Calculated properties

Within r2SCAN+rVV10 shifted to the HSE06 gap, NaOs2Br8 (P-1, #2) is found to have a computed onset–gap separation (E_onset − E_gap) of 0.06 eV, a direct absorption edge (α = 10 μm⁻¹) of 1.02 eV, a 589 nm absorption coefficient due to k-conserving transitions of 11 per μm and an ideal solar conversion efficiency of a 0.5 micron thick PV cell without phonon-assisted absorption of 25.0 %.
WPt5Cu2 (I4/mmm, #139) was studied in DFT (r2SCAN), where its cell volume per atom equals 14.4 A^3/atom.
Within DFT (r2SCAN), Sr3RhSn3 (C2/m, #12) is found to have a number of electrons in occupied 4d states per Rh atom of 8.6, an occupied Rh 4d band center relative to the Fermi level of -2.02 eV, a number of electrons in occupied 5s states per Sn atom of 1.6, an occupied Sn 5s band center relative to the Fermi level of -7.26 eV, a number of electrons in occupied 5p states per Sn atom of 3.4 and an occupied Sn 5p band center relative to the Fermi level of -1.98 eV.
Within r2SCAN+U, sodium uranate(V) (Pnma, #62) is found to have a shear modulus of 58.3 GPa, a Poisson's ratio σ of 0.24, a mass density of 7.27 g/cc, a bulk modulus B of 91.8 GPa, a universal anisotropy index A^U of 0.53 and a B/G ratio of 1.58. In the lab, NaUO3 (Pnma) shows a density of 7.2 g/cm³ (orthorhombic CaTiO3 type, X-ray density, X-ray powder diffraction).